Computed values

GGA-PBEsol predicts that MgPd5Sn in P4/mmm has a D(E) averaged from about 0.2 eV below to about 0.2 eV above EF of 0.614 states/eV per atom, a shear modulus (VRH average) of 46.42 GPa, an isotropic Young's modulus in the Voigt–Reuss–Hill (VRH) scheme of 125.7 GPa, an elastic constant C11 of 175.5 GPa, an elastic constant C12 of 116.0 GPa and an elastic constant C13 of 132.5 GPa.

PBEsol+SOC predicts that LaGa2 in P6/mmm (on the lattice of CaGa2) has a D(E) averaged from about 0.2 eV below to about 0.2 eV above EF of 0.716 states/eV per atom and an average electron speed at the Fermi level of 4.031 10⁵ m/s.

mTASK gives W2TiS2Se4 in P3m1 (-3.6% uniaxial strain along [11-20]) a D(E) averaged from about 0.2 eV below to about 0.2 eV above EF of 0.166 states/eV per atom.

r²SCAN gives Hf2SnS4Te2 in P3m1 a D(E) averaged from about 0.2 eV below to about 0.2 eV above EF of 0.186 states/eV per atom.

r²SCAN predicts that TiFe3Cd2 in P4/mmm (remark: doubtful) has a D(E) averaged from about 0.2 eV below to about 0.2 eV above EF of 0.749 states/eV per atom, a spin polarization near EF of -46.97 % and a max. atomic spin moment ms of 3.064 μB.

r²SCAN predicts that LaPt5 in P6/mmm has a D(E) averaged from about 0.2 eV below to about 0.2 eV above EF of 0.693 states/eV per atom.

LDA predicts that Y2Pt4ZnGa3 in P-4m2 (-2.4% uniaxial strain along [110]) has a D(E) averaged from about 0.2 eV below to about 0.2 eV above EF of 0.431 states/eV per atom.

GGA-PBEsol gives Ca2Co2O5 in P4/mmm (remark: not the ground state; doubtful) a D(E) averaged from about 0.2 eV below to about 0.2 eV above EF of 0.842 states/eV per atom, a spin polarization near EF of -69.82 % and a max. atomic spin moment ms of 1.176 μB.

r²SCAN+rVV10 predicts that NiAuSn8 in C222 has a D(E) averaged from about 0.2 eV below to about 0.2 eV above EF of 0.370 states/eV per atom.

GGA-PBEsol predicts that As2Te3 in R-3c has a D(E) averaged from about 0.2 eV below to about 0.2 eV above EF of 0.182 states/eV per atom.

LDA predicts that TaMoCo3Cu in R3m (remark: doubtful: the result may owe much to the strain of another method's geometry) has a D(E) averaged from about 0.2 eV below to about 0.2 eV above EF of 1.777 states/eV per atom, a spin polarization near EF of -19.12 % and a max. atomic spin moment ms of 0.532 μB.

GGA-PBEsol predicts that TiPd in P4/nmm has a D(E) averaged from about 0.2 eV below to about 0.2 eV above EF of 1.040 states/eV per atom and an average electron speed at the Fermi level of 2.708 10⁵ m/s.